DFT (PBEsol) gives hexagonal Ni3Si (space group P63/mmc, no. 194) a density of electronic states g(E) within roughly 0.2 eV on either side of the Fermi level of 0.602 states/eV per atom.